Formula	Space group	Functional	Calculated VBM–CBM gap [eV]
Mg3TeSe2	No. 36	HSE06+D3(BJ)	3.4